Calculated properties

Ca$_2$VO$_3$ (P-3m1), (10-12) facet; DFT (r2SCAN); valence band maximum below the vacuum level: 1.54 eV
cadmium orthoborate (Pnnm); DFT (r2SCAN); K$_0$: 128 GPa
Ra3Si4P6 (P21/m); DFT (r2SCAN); shear modulus G: 34 GPa; Young's modulus of elasticity: 83.9 GPa
LiVMoO$_6$ (Cm); DFT (r2SCAN); ρ: 3.96 g/cc; decomposition energy (negative if stable): 11 meV atom⁻¹; cohesive energy of the solid: 5.53 eV atom⁻¹
GeSi7 (P-43m); r2SCAN+rVV10; shear modulus G: 67 GPa; Young's modulus of elasticity: 163 GPa
K$_3$Ir$_2$H$_9$ (P6$_3$/mmc); hybrid DFT (HSE06); calculated band gap: 3.51 eV
Cs$_3$Mg$_2$F$_7$ (I4/mmm); DFT (r2SCAN); ρ: 4.76 g/cc; decomposition energy (negative if stable): 27 meV atom⁻¹; cohesive energy of the solid: 4.36 eV atom⁻¹
HfMn$_3$ (P3m1), (11-20) facet; DFT (r2SCAN); surface energy γ: 1.95 J/m^2
chalcopyrite BeSnAs$_2$; DFT (r2SCAN); net magnetic moment μ: 0.00 μB/atom
Mn5Co3 (P4/mmm); DFT (r2SCAN); shear modulus G: 89 GPa; Young's modulus of elasticity: 222 GPa
KYO$_2$ (R-3m); DFT (r2SCAN); ρ: 4.15 g/cc; decomposition energy (negative if stable): -141 meV atom⁻¹; cohesive energy of the solid: 5.68 eV atom⁻¹
monoclinic SrBiO$_3$; hybrid DFT (HSE06); calculated E$_g$ (direct): 2.03 eV
WSi (P213), (221) surface; DFT (r2SCAN); surface energy γ: 2.57 J/m^2
Ti3SnO (Pm-3m); DFT (r2SCAN); net magnetic moment μ: 0.67 μB/atom
In$_2$VTe$_4$ (P-3m1); derived from the RPA on the spins' coupling (on r2SCAN+U's orbitals) (remark: too small to rank the orders); ΔE$_{RPA}$ = E(FM) − E(lowest antiparallel order): 0.3 meV per magnetic atom
Ru$_2$VIn (Fm-3m); DFT (r2SCAN); formation enthalpy: -0.23 eV atom⁻¹
LiMgSbO$_4$ (P4$_1$22); r2SCAN+rVV10; ρ: 4.61 g/cc; decomposition energy (negative if stable): 16 meV atom⁻¹; cohesive energy of the solid: 4.75 eV atom⁻¹
SrW$_2$O$_6$ (C2/m); AFQMC on cohesion (with the RPA's size correction); cohesive energy from auxiliary-field quantum Monte Carlo: 6.456 eV atom⁻¹; proportion of the cohesion energy arising from correlation effects: 47 %
CaCu2O2 (I41/amd); hybrid DFT (HSE06); calculated band gap: 2.68 eV
hydrazinium nickel sulfate (P-1); hybrid DFT (HSE06); calculated E$_g$ (direct): 5.55 eV
Rb$_3$BS$_3$ (P2$_1$/c); hybrid DFT (HSE06); calculated band gap: 3.70 eV
platinum diarsenide (C2/c); HSE06, with r2SCAN's spin-orbit correction; calculated band-gap energy (E$_g$) in the PV cell: 1.07 eV; vs experiment: PtAs2 (Pa-3): band gap 0.8 eV (polycrystal, thermal gap, approximate, sintered sample, from 700-1000 K data, resistivity vs temperature)
CaV4O9 (P4/n); hybrid DFT (HSE06); net magnetic moment μ: 0.00 μB/atom
niobium hemicarbide (Pnma), (301) facet; DFT (r2SCAN); surface energy γ: 2.86 J/m^2